With HSE06 on r2SCAN geometries, we obtain for a Zn atom (bonded to 4 O; 3.89 Å from the defect) at an O vacancy holding one H (charge +1; as H on metal; the missing O was bonded to 2 In, 1 Ga and 1 Zn; nearest metals Ga at 2.0 Å, In at 2.3 Å, Zn at 2.3 Å, In at 2.4 Å and Zn at 3.3 Å) in amorphous InGaZnO4 (remark: such values missed their lab check; a learned potential made the glass; the sign means little, as η is near 1) an electric quadrupole interaction constant C_Q(⁶⁷Zn) of -22.8 MHz.